Calculated properties

HfTaBC in Cmcm, (111) surface
functional: r²SCAN
surface formation energy: 2.35 J/m^2

ThTi2O6 (2-1-12) in #162
functional: r²SCAN
surface formation energy: 1.10 J/m^2

TiSn3O8 (100) in #65
functional: r²SCAN
surface formation energy: 1.21 J/m^2

Ba3Cu2ScInO5Te2 (021) in #64
functional: r²SCAN
remark: may be polar
surface formation energy: 0.75 J/m^2

In4Sb3Se (100) in #121
functional: r2SCAN+rVV10
surface formation energy: 0.40 J/m^2

LiSrCaMg2AlN4 in C2/m, (101) surface
functional: r²SCAN
surface formation energy: 1.05 J/m^2

K2TaVN4 (011) in #61
functional: r²SCAN
surface formation energy: 1.50 J/m^2

AlN (21-30)
functional: r2SCAN+rVV10
surface formation energy: 2.74 J/m^2

Ta2Ni10PoTeSe2 (001) in #38, no spin
functional: r2SCAN+rVV10
surface formation energy: 0.27 J/m^2

Sc2Zr2Mn3Fe3Ru2 (10-12) in #187
functional: r²SCAN
surface formation energy: 2.11 J/m^2

TaPt7 (10-13) in #187
functional: r²SCAN
surface formation energy: 1.82 J/m^2

Cu3MgGaGeO6 (13-1) in #5
functional: r²SCAN
surface formation energy: 0.89 J/m^2